{"compound": "orthorhombic ordered CoSb0.5As0.5", "space_group": "Pmmn, no. 59", "method": "r2SCAN + SOC", "Co orbital magnetic moment (spin quantization axis along [104]) [Bohr magnetons]": 0.050, "orbital moment μ_L of Co for spins parallel to [1 0 −0.08] [Bohr magnetons]": 0.043}
{"compound": "orthorhombic Ta2Nb3Fe", "space_group": "Cmmm, no. 65", "method": "r2SCAN + SOC", "magnetocrystalline anisotropy coefficient [MJ/m³]": 1.82, "magneto-crystalline anisotropy energy E_MCA [meV per magnetic atom]": 1.1}
{"compound": "Ca2Co", "space_group": "I4/mmm", "method": "r2SCAN + SOC", "magnetocrystalline anisotropy coefficient [MJ/m³]": -0.27, "magneto-crystalline anisotropy energy E_MCA [meV per magnetic atom]": -0.14}
{"compound": "tetragonal TmOs2Si2", "space_group": "I4/mmm, no. 139", "system": "189Os nuclear gamma resonance (NGR) spectrum", "method": "r²SCAN", "quadrupole coupling eQV_zz at the Os site [mm/s]": 12.86, "EFG V_zz (Os) [×10²¹ V/m²]": 18.1, "Os-site field-gradient asymmetry parameter": 0.00}
{"compound": "tetragonal Ca2Cu3AuSn4", "space_group": "P-4m2, no. 115", "system": "197Au nuclear gamma resonance (NGR) spectrum", "method": "r²SCAN", "Au quadrupole splitting [mm/s]": -0.33, "EFG V_zz (Au) [×10²¹ V/m²]": -3.13, "Au-site field-gradient asymmetry parameter": 0.00}
{"compound": "Cu2Ga2Se3S", "space_group": "C2", "method": "r²SCAN", "1D u_rms(Cu) at 0 K [Å]": 0.053, "1D u_rms(Ga) at 0 K [Å]": 0.043, "1D u_rms(Se) at 0 K [Å]": 0.041, "1D u_rms(S) at 0 K [Å]": 0.049}
{"compound": "tetragonal LaFe8Si5", "space_group": "I4/mcm, no. 140", "method": "r2SCAN + SOC", "La orbital moment for magnetization along the c axis [Bohr magnetons]": -0.016, "La orbital moment for magnetization along the a axis [Bohr magnetons]": -0.016}
{"compound": "tetragonal Ca2IrPt3Ga4", "space_group": "P-4m2, no. 115", "system": "193Ir nuclear gamma resonance (NGR) spectrum", "method": "r²SCAN", "Ir quadrupole splitting [mm/s]": 2.56, "EFG V_zz (Ir) [×10²¹ V/m²]": 16.6, "Ir-site field-gradient asymmetry parameter": 0.00}
{"compound": "trigonal CeMoF6", "space_group": "P312, no. 149", "method": "r2SCAN+U", "Ce 5d orbital occupancy per atom": 0.9, "occupied Ce 5d band centre relative to the VBM [eV]": -6.20, "Ce 4f orbital occupancy per atom": 1.2, "occupied Ce 4f band centre relative to the VBM [eV]": -0.31, "Mo 4d orbital occupancy per atom": 3.8, "occupied Mo 4d band centre relative to the VBM [eV]": -3.68}
{"compound": "Sc2Ru3Ga", "space_group": "R-3m", "method": "r2SCAN + SOC", "Ru orbital moment for magnetization along the c axis [Bohr magnetons]": 0.042, "Sc orbital moment for magnetization along the a axis [Bohr magnetons]": -0.008, "Ru orbital moment for magnetization along the a axis [Bohr magnetons]": 0.045, "Ga orbital moment for magnetization along the a axis [Bohr magnetons]": -0.003}
{"compound": "Ni3CoF8", "space_group": "C222", "method": "r2SCAN+U", "paramagnetic Curie temperature θ_p [K]": -35, "bandwidth of the spin-wave dispersion [meV]": 35}
{"compound": "monoclinic Sm2Cr2C3", "space_group": "C2/m, no. 12", "method": "r²SCAN", "convex hull distance ΔE_hull [meV atom⁻¹]": 10}